Computed values

Within PBE, Cs9K3In2As6 (Pm) is found to have an energy relative to the composition-weighted average of Cs6InAs3 and K6InAs3 in their P21/m forms of 7.667 meV atom⁻¹.
Within PBE+D3(BJ), a neutral S-on-W antisite defect (site 4 of 4) in SSe7W4 (P3m1, No. 156) (36-atom cell, from the pure elements) is found to have a formation energy E_f of 4.42 eV.
Within LDA, a CoPW(010) slab (Pnma, No. 62) (3.8 Å film) (remark: doubtful: it includes the strain energy of another functional's geometry) is found to have a γ_surf of 2.78 J/m².
Within LDA, a CdHgSSe(11-20) slab (R3m, No. 160) (8.4 Å film) is found to have an electron affinity χ of 4.85 eV.
Measurements on bulk Ge2Ti (Fddd) find a band gap of 0 eV (metallic, no gap). Within PW91, a C54 Ge2Ti(100) slab (Fddd, No. 70) (3.8 Å film) is found to have a calculated band gap E_g of 0.00 eV.
Within PBE+D3(BJ), Hf2S4Se2Zr (C2/m, No. 12) (remark: doubtful) is found to have an effective mass of electrons of 0.53 m0.
Within LDA, Bi2S3Sb2SeTe2 (Pm, No. 6) is found to have a V/N of 26.8 Å3/atom.
Experimentally, GaN (P63mc) has a band gap of 3.4 eV (hexagonal). hexagonal GaN was studied in r2SCAN, where its calculated maximum gap around the Fermi energy equals 2.524 eV and its calculated gap between the highest occupied and lowest unoccupied levels equals 2.524 eV.
A 2D sheet of Ge2Se3Sn2Te (Pm, No. 6) (1 layer) was studied in rev-vdW-DF2, where its calculated minimum direct energy gap equals 0.728 eV.
Within PBE, an Al2As3Ga2Sb(11-20) slab (R3m, No. 160) (10.4 Å film) is found to have a nearest-neighbor distance averaged over all atoms of 2.499 Å, a slab thickness between the outermost nuclei of 9.403 Å and a minimum nearest-neighbour distance of 2.445 Å.
Li4N3PSi2 (Amm2, No. 38) was studied in PBEsol, where its effective mass of electrons equals 0.33 m0.
A Sb atom occupying a W lattice site in MoS2Se2W (P-6m2, No. 187) (1 in 4) was studied in PBE+D3(BJ), where its unit-cell edge length a equals 3.303 Å, its c lattice constant equals 12.26 Å, its average distance from the impurity site to the 6 nearest atoms equals 2.564 Å and its relative change in mean atomic volume equals 4.143 %.
Within PBE+D3(BJ), MgO6Sn5 (Pmm2, No. 25) is found to have a unit-cell edge length a of 3.811 Å, a unit cell dimension b of 11.61 Å, a c lattice constant of 4.721 Å, a theoretical density of 5.673 g/cm^3, a nearest-neighbor distance averaged over all atoms of 2.149 Å and an average spacing between adjacent layers of 4.721 Å.
N substituting for C (site 5 of 8) in MoSi7C8 (R3m) (12.5% N) was studied in TPSS, where its electronic density of states near the Fermi level (within about 0.4 eV) equals 0.216 states/eV per atom.
A S atom occupying a N lattice site (next to 3 In and 3 Sc) in In2N5Sc3 (R-3m, No. 166) (6.67% S) was studied in PBEsol, where its unit-cell edge length a equals 3.248 Å, its c lattice constant equals 39.68 Å, its average distance from the impurity site to the 6 nearest atoms equals 2.492 Å and its relative change in mean atomic volume equals 3.450 %.
A neutral N vacancy (site 4 of 4) in MoN2W (P3m1, No. 156) (32-atom cell, from the pure elements) was studied in PET-OMat-S (machine-learned potential), where its formation energy E_f equals 1.38 eV.
Within PBE, a C2TiV(10-10) slab (R-3m, No. 166) (5.2 Å film) is found to have an electron work function of 4.08 eV.
Within PBEsol, Ta2TiC3 (C2/m) is found to have an enthalpy of formation of -0.81 eV per atom.
Al substituting for Si (6-fold site) in Ge3Si3N8 (Imm2) (1 in 6) was studied in HSEsol (remark: doubtful: the moment doesn't fit the electron count, so bands are partly filled on this k-mesh), where its calculated maximum gap around the Fermi energy equals 2.794 eV, its calculated gap between the highest occupied and lowest unoccupied levels equals 0.000 eV, its total spin magnetic moment of the cell equals 0.500 μB and its max. atomic spin moment m_s equals 0.095 μB.
Within WC, an AlCoCu(110) slab (I4mm, No. 107) (4.0 Å film) is found to have an electronic density of states near the Fermi level (within about 0.2 eV) of 0.935 states/eV per atom, a DOS spin polarization near E_F of -47.29 % and a max. atomic spin moment m_s of 1.159 μB.
Within PW91, a t-HfO2(100) slab (3.6 Å film) (remark: doubtful: it includes the strain energy of another functional's geometry) is found to have a γ_surf of 0.93 J/m².
Ag3KSe2 (C2/m, No. 12) was studied in PBEsol (remark: doubtful: it includes the strain energy of another functional's geometry), where its enthalpy of formation equals -0.39 eV per atom.
An As atom occupying a C lattice site (next to 3 Mo and 1 Si) in C2MoSi (P6_3mc, No. 186) (1 in 16) was studied in r2SCAN (remark: doubtful: the average over energy may be far from the value at the Fermi level itself, and can even change the other way), where its electronic density of states near the Fermi level (within about 0.4 eV) equals 0.400 states/eV per atom.
A 2D sheet of PbS was studied in PBEsol, where its direction-averaged hole mass m_h (harmonic mean) equals 0.154 m0.
As measured, AlN (P63mc) has an ionisation energy of 9.5 eV (air-exposed epitaxial film, unchanged after sputter and anneal, synchrotron ARUPS). Within PBEsol, a zinc-blende AlN(110) slab (4.6 Å film) is found to have an E_vac − E_VBM of 5.24 eV.
Within PBE, a neutral Nb vacancy in V2NbN3 (P-6m2) (24-atom cell) is found to have an electronic density of states near the Fermi level (within about 0.4 eV) of 0.352 states/eV per atom, a DOS spin polarization near E_F of 0.78 %, a total spin magnetic moment of the cell of 0.244 μB and a max. atomic spin moment m_s of 0.025 μB.
An Al atom occupying a Si lattice site in HfPtSi (Pnma, No. 62) (1 in 8) was studied in PBE, where its unit-cell edge length a equals 6.604 Å, its unit cell dimension b equals 3.914 Å, its c lattice constant equals 7.589 Å, its average distance from the impurity site to the 9 nearest atoms equals 2.694 Å and its relative change in mean atomic volume equals 0.735 %.
a MgN2Si(11-20) slab (P3m1, No. 156) (7.8 Å film) was studied in r2SCAN, where its electron affinity χ equals 2.91 eV.
Within revPBE, a neutral Si-on-C antisite defect (site 1 of 6) in C6PbSi5 (P3m1, No. 156) (36-atom cell) is found to have a calculated gap between the highest occupied and lowest unoccupied levels of 0.141 eV.
A thin (110)-oriented layer of In (about 15 Å thick, with Al for the outermost In) was studied in PBEsol, where its electron work function equals 4.27 eV.
Within PBE+D3(BJ), the (110) surface of half-Heusler MgCuBi (F-43m) (9.0 Å film) is found to have an electronic density of states near the Fermi level (within about 0.2 eV) of 0.204 states/eV per atom.
TiW5 (Cmmm, No. 65) was studied in PBEsol (remark: doubtful: it includes the strain energy of another functional's geometry), where its enthalpy of formation equals -0.05 eV per atom.